DFT results

- Nd<sub>2</sub>BC in C2/m: r²SCAN+rVV10 electrons per atom (filled shells, Nd 5d) 2.0, band centre from the Fermi level (filled shells, Nd 5d) -2.00 eV, electrons per atom (filled shells, B 2p) 2.4, electrons per atom (filled shells, C 2p) 3.2, band centre from the Fermi level (filled shells, C 2p) -3.16 eV